Calculated properties

At the WC level, the point defect O_N in VWN2 (vanadium tungsten nitride) (space group P-6m2) (dopant: O, 25%) shows a density of states within about 0.4 eV of the Fermi energy of 0.391 states/eV per atom.